Simulation summary

compound & space group & system & theory & r2SCAN+U BTE mode-averaged phonon linewidth normalized by frequency at 300 K with mass substitution on one element [%] & κ$_C$/(κ$_P$ + κ$_C$) at T = 300 K (phonon BTE, r2SCAN+U, mass substitution on one element) [%] & relative contribution of four-phonon processes to the scattering of heat-carrying modes at 300 K, from the r²SCAN+U Boltzmann transport equation with the atomic mass of one element modified [%] & Λ$_{50}$ at 300 K (phonon BTE, r2SCAN+U, mass of one element changed) [nm] \\
\hline
VB2O4 & C2/c & temperature: 300, mass of: V, mass: 16.0 & Boltzmann equation in r²SCAN+U, with V's mass set to 16 & 0.36 & 0.60 & 2.1 & 83.3 \\
orthorhombic vanadium monoxide & Pmmn & temperature: 300, mass of: O, mass: 51.0 & Boltzmann equation in r²SCAN+U, with O's mass set to 51 & 0.36 & 0.23 & 15.2 & 39.8 \\
trigonal Pd$_4$Ta$_2$O$_9$ & P$\bar{3}$c1 & temperature: 300, grain: 20, mass of: Pd, mass: 58.7 & Boltzmann equation in r²SCAN+U, with Pd's mass set to 58.7 & 2.37 & 7.20 & 5.4 & 56.5 \\
orthorhombic CoPt$_3$O$_6$ & Cmmm & temperature: 300, mass of: Co, mass: 118.0 & Boltzmann equation in r²SCAN+U, with Co's mass set to 118 & 0.78 & 0.71 & 7.7 & 73.4 \\